DFT results

LaRuIrP2 (space group I-4m2) by PET-OMAD-S (machine-learned potential) (remark: without LO-TO splitting) → top optical phonon 376 cm⁻¹
dimolybdenum nitride (Mo₂N) (space group P-31m), on the lattice of V2N by PBEsol (remark: without LO-TO splitting) → top optical phonon 832 cm⁻¹